{"compound": "YAgTe2", "space_group": "P-42_1m, tetragonal", "method": "r2SCANh", "net magnetic moment μ [μB/atom]": 0.00}
{"compound": "Sr3Co(CN)3", "space_group": "P6_3/m, hexagonal", "method": "r2SCAN", "mass density [g/cm3]": 3.78, "E_hull (compound itself excluded from the hull) [meV atom⁻¹]": -94, "cohesive energy (E_coh) [eV/atom]": 5.47}
{"compound": "Co3Ni8", "space_group": "C2/m, monoclinic", "method": "r2SCAN", "net magnetic moment μ [μB/atom]": 1.03}
{"compound": "Li3Ir", "space_group": "Pnma", "system": "(011) surface", "method": "r2SCAN", "surface formation energy [J/m²]": 0.52}
{"compound": "Mg3SeS2", "space_group": "P-3m1, trigonal", "method": "PBE0", "net magnetic moment μ [μB/atom]": 0.00}
{"compound": "Y2Cu2O5", "space_group": "Pnma, orthorhombic", "method": "Boltzmann equation in r2SCAN+U", "wave-like tunneling fraction of the lattice thermal conductivity at room temperature from the Boltzmann transport equation with r2SCAN+U [%]": 6.91, "r2SCAN+U average phonon linewidth-to-frequency ratio at room temperature [%]": 2.4}
{"compound": "Ti3GeO", "space_group": "Cmcm, orthorhombic", "method": "anisotropic Eliashberg theory in r2SCAN", "anisotropic Migdal–Eliashberg critical temperature Tc (r²SCAN, SOC-corrected where applicable) [K]": 1.0}
{"compound": "Na9ScMo6O24", "space_group": "R-3, rhombohedral", "method": "a photodiode's simulation (drift-diffusion, with HSE06's gap and AMSET on r2SCAN's bands)", "photodetector bandwidth [GHz]": 0.02, "product of 3 dB bandwidth and QE [GHz]": 0.02, "saturation current density J_sat [A/cm²]": 1.31, "QE at 193 nm [%]": 100}
{"compound": "SrAsP2", "space_group": "C2/m, monoclinic", "method": "r2SCAN", "computed bandgap [eV]": 0.00}
{"compound": "antiperovskite La3SnN", "method": "anisotropic Eliashberg theory in r2SCAN", "superconducting transition temperature from anisotropic Eliashberg theory with the r2SCAN functional [K]": 1.9}
{"compound": "stannite Cu2ZnSiTe4", "space_group": "I-42m, tetragonal", "method": "HSE06", "frequency of the highest optical mode at Γ calculated with the HSE06 hybrid functional, neglecting LO–TO splitting [1/cm]": 365, "HSE06 IIR of the most intense line [km/mol per formula unit]": 404, "volume-normalized sum of all IR mode intensities calculated with HSE06 [km/mol per Å³]": 4.70, "relative contribution of the most intense peak to the total infrared intensity at the HSE06 level [%]": 40, "ν (strongest IR line, HSE06) [1/cm]": 337}
{"compound": "ZnIn2SnO6", "space_group": "R3, rhombohedral", "method": "r2SCAN+rVV10", "net magnetic moment μ [μB/atom]": 0.00}
{"compound": "Re2C(10-11) surface", "space_group": "R3m, rhombohedral", "method": "r2SCAN", "surface formation energy [J/m²]": 3.05}
{"compound": "LaRh6Si4", "space_group": "P-6m2", "method": "phonons alone in r2SCAN, at 300 K", "conduction-electron mean free path at room temperature calculated with r2SCAN plus any correction for spin-orbit interaction [nm]": 10.4, "resistivity due to electron-phonon scattering at room temperature [micro-ohm cm]": 21.48}
{"compound": "ScInS3", "space_group": "R3m, rhombohedral", "method": "r2SCAN+rVV10", "bulk modulus B0 [GPa]": 40}
{"compound": "YFeCo3B", "space_group": "P6/mmm, hexagonal", "method": "r2SCAN", "V/N [Å^3/atom]": 12.6}
{"compound": "ordered GeTe0.5S0.5", "space_group": "P2_1/m, monoclinic", "method": "HSE06", "remark": "without LO-TO splitting", "maximum zone-center phonon frequency (no LO-TO splitting) [1/cm]": 304}
{"compound": "β-Sr2SiO4", "system": "temperature: 300", "method": "HSE06", "lattice thermal conductivity (LTC) along the highest-LTC direction, HSE06-BTE, 300 K [W/(m·K)]": 2.07, "isotopically pure mean κL at room temperature (HSE06, BTE) [W/(m·K)]": 1.68, "proportion of heat-carrying phonon scattering due to 4-phonon interactions at room temperature (Peierls-Boltzmann equation, HSE06 hybrid functional) [%]": 12.0, "phonon MFP at 50% of cumulative κL at room temperature from the HSE06 Boltzmann transport equation [nm]": 12.6, "lattice thermal conductivity κa at room temperature (Boltzmann transport, HSE06 hybrid functional) [W/(m·K)]": 1.53, "lattice thermal conductivity along the b axis at room temperature from the Boltzmann transport equation with HSE06 [W/(m·K)]": 2.07}
{"compound": "MgZn2S3", "space_group": "Cmc21", "method": "r2SCAN", "net magnetic moment μ [μB/atom]": 0.00}
{"compound": "TlSeS", "space_group": "C2, monoclinic", "method": "HSE06", "computed bandgap [eV]": 1.01}
{"compound": "chalcopyrite ZnSiAs2", "method": "AMSET (on HSE06's bands)", "electron drift mobility in the photodiode [cm² V⁻¹ s⁻¹]": 590.0, "hole drift mobility in the photodiode [cm² V⁻¹ s⁻¹]": 480.5}
{"compound": "RbZnI3", "space_group": "Cmc2_1, orthorhombic", "method": "HSE06", "computed lowest direct bandgap [eV]": 4.06, "computed Eg (with SOC) [eV]": 3.77}
{"compound": "Ag2CdSnSe2S2", "space_group": "C2, monoclinic", "method": "r2SCAN", "mass density [g/cm3]": 5.29, "E_hull (compound itself excluded from the hull) [meV atom⁻¹]": -1, "cohesive energy (E_coh) [eV/atom]": 3.07}
{"compound": "Bi2SeS2", "space_group": "R-3m", "method": "HSE06+D3", "computed lowest direct bandgap [eV]": 1.23, "mass density [g/cm3]": 7.23, "E_hull (compound itself excluded from the hull) [meV atom⁻¹]": 52}